First-principles data

According to r2SCAN+rVV10, F-43m BN(100) on Fm-3m Ba2MgWO6(100) has a work of separation per unit area of 2.38 J m⁻², a shortest film–substrate distance of 1.36 Å and an interface dipole Δ of 0.997 eV. At the r2SCAN+rVV10 level, the Fm-3m RbH(100)/Pm-3m BaSnO3(100) interface shows a work of separation per unit area of 2.14 J m⁻², a shortest film–substrate distance of 1.91 Å and an interface dipole Δ of -2.93 eV. According to r2SCAN+rVV10, the P6_222 TaGe2(10-10)/P2_1/c HfO2(10-1) interface (remark: this method failed a lab check: work of separation) has a work of separation per unit area of 1.89 J m⁻². At the r2SCAN+rVV10 level, the Fm-3m Li2O(111)/R-3m Ba3As2O8(0001) interface shows a work of separation per unit area of 0.777 J m⁻², a shortest film–substrate distance of 1.90 Å and an interface dipole Δ of 1.35 eV. According to r2SCAN+rVV10, Fm-3m BaTe(100) on Ia-3 Lu2O3(110) has a work of separation per unit area of 0.993 J m⁻², a shortest film–substrate distance of 2.63 Å and an interface dipole Δ of 0.791 eV. According to r2SCAN+rVV10, Im-3m W(110) on Cmcm Pd3S(110) has a work of separation per unit area of 4.00 J m⁻², a shortest film–substrate distance of 2.37 Å and a contact potential difference of -0.590 eV. According to r2SCAN+rVV10, the Pa-3 PdAs2(110)/Ia-3 In2O3(110) interface (remark: this method failed a lab check: work of separation) has a work of separation per unit area of 1.02 J m⁻². At the r2SCAN+rVV10 level, the Fm-3m CaF2(110)/R-3 MgTiO3(01-12) interface shows a work of separation per unit area of 1.02 J m⁻², a shortest film–substrate distance of 1.99 Å and an interface dipole Δ of -1.11 eV. At the r2SCAN+rVV10 level, the Fm-3m MgO(100)/R-3m LiRhO2(10-14) interface shows a work of separation per unit area of 2.77 J m⁻², a shortest film–substrate distance of 2.07 Å and an interface dipole Δ of -0.725 eV. At the r2SCAN+rVV10 level, the P-6m2 WC(10-10)/Fm-3m Fe3Si(100) interface shows a work of separation per unit area of 5.78 J m⁻², a shortest film–substrate distance of 2.03 Å and a contact potential difference of 1.35 eV. At the r2SCAN+rVV10 level, the Fm-3m PbS(100)/Fm-3m CsF(100) interface shows a work of separation per unit area of 0.400 J m⁻², a shortest film–substrate distance of 3.02 Å and an interface dipole Δ of 1.60 eV. According to r2SCAN+rVV10, P21/c LaTaO4(100) on R3c BiFeO3(11-20) has a work of separation per unit area of 1.47 J m⁻², a shortest film–substrate distance of 2.24 Å and an interface dipole Δ of -0.523 eV. According to r2SCAN+rVV10, the Fm-3m CaS(100)/I4_1/a BaWO4(001) interface has a work of separation per unit area of 0.875 J m⁻², a shortest film–substrate distance of 2.37 Å and an interface dipole Δ of 0.110 eV. According to r2SCAN+rVV10, the Pnma LaGaO3(100)/Cmc2_1 Sr2Nb2O7(010) interface has a work of separation per unit area of 1.33 J m⁻², a shortest film–substrate distance of 2.36 Å and an interface dipole Δ of 0.590 eV. At the r2SCAN+rVV10 level, the Fm-3m LiBr(100)/I4/mcm AgAuF4(100) interface shows a work of separation per unit area of 0.514 J m⁻², a shortest film–substrate distance of 1.94 Å and an interface dipole Δ of 7.71e-05 eV. At the r2SCAN+rVV10 level, the Pnma MoO3(100)/P-31m BaSb2O6(10-12) interface shows a work of separation per unit area of 0.295 J m⁻², a shortest film–substrate distance of 2.35 Å and an interface dipole Δ of -0.269 eV. At the r2SCAN+rVV10 level, the F-43m CdS(110)/I-42d CuInSe2(101) interface, lattice match 2 shows a work of separation per unit area of 0.502 J m⁻², a shortest film–substrate distance of 2.18 Å and an interface dipole Δ of 0.0812 eV. According to r2SCAN+rVV10, the P6_3mc PbI2(0001) [4H polytype]/R-3c Al2O3(01-12) interface, lattice match 2 has a work of separation per unit area of 0.265 J m⁻², a shortest film–substrate distance of 3.24 Å and an interface dipole Δ of -0.129 eV. At the r2SCAN+rVV10 level, the Cmcm YSi(001)/P6_3/mcm Nb5N6(10-10) interface shows a work of separation per unit area of 2.85 J m⁻², a shortest film–substrate distance of 2.29 Å and a contact potential difference of -0.514 eV. According to r2SCAN+rVV10, F-43m AlP(110) on Pm-3m LaAlO3(110), fit 2 has a work of separation per unit area of 0.959 J m⁻², a shortest film–substrate distance of 1.71 Å and an interface dipole Δ of 1.41 eV. According to r2SCAN+rVV10, the P-3m1 MgCl2(0001)/Pnma GeS(100) interface has a work of separation per unit area of 0.216 J m⁻², a shortest film–substrate distance of 3.48 Å and an interface dipole Δ of -0.111 eV. According to r2SCAN+rVV10, the Pnma YAlO3(001)/R-3m KLaO2(10-14) interface has a work of separation per unit area of 0.920 J m⁻², a shortest film–substrate distance of 2.19 Å and an interface dipole Δ of 1.83 eV. At the r2SCAN+rVV10 level, the P4_2/mnm SnO2(100)/P2_1 Te2O5(001) interface shows a work of separation per unit area of 1.09 J m⁻², a shortest film–substrate distance of 2.06 Å and an interface dipole Δ of 0.847 eV. According to r2SCAN+rVV10, the Fm-3m KBr(110)/R-3m RbHoSe2(10-14) interface has a work of separation per unit area of 0.303 J m⁻², a shortest film–substrate distance of 3.09 Å and an interface dipole Δ of -0.278 eV.